DFT results

Formula & Case & Theory & Remark & Result \\
\hline
a free-standing (-101) film of 8 cation layers cut from monoclinic (P21/c) HfO2 & with 3 HF taken up on each face per 35 Å² cell & r²SCAN+rVV10 & not checked against measurements & effective coordination number in cation layer 1 (counted from the surface, mean of both faces) 6.6; effective coordination number in cation layer 2 (counted from the surface, mean of both faces) 6.7; effective coordination number in cation layer 3 (counted from the surface, mean of both faces) 6.8; effective coordination number in cation layer 4 (counted from the surface, mean of both faces) 6.8 \\
freestanding ZrO$_{2}$ membrane with (210) faces and 8 cation layers, derived from the antipolar orthorhombic Pbca polymorph & indexing cell: 10.1 × 5.3 × 5.1 Å, adsorbates: none & r²SCAN+rVV10 & not checked against measurements & effective coordination number in cation layer 1 (counted from the surface, mean of both faces) 5.3; effective coordination number in cation layer 2 (counted from the surface, mean of both faces) 6.7; effective coordination number in cation layer 3 (counted from the surface, mean of both faces) 6.9; effective coordination number in cation layer 4 (counted from the surface, mean of both faces) 6.8 \\
t-Hf$_{0.5}$Zr$_{0.5}$O$_{2}$ (100) slab in vacuum (P42/nmc, 5 cation layers) & hkl relative to a 3.6 Å × 3.6 Å × 5.2 Å cell, alternating Hf and Zr cation planes, unpassivated & r²SCAN+rVV10 & not checked against measurements & effective coordination number in cation layer 1 (counted from the surface, mean of both faces) 5.7; effective coordination number in cation layer 2 (counted from the surface, mean of both faces) 7.1; effective coordination number in cation layer 3 (counted from the surface, mean of both faces) 6.2 \\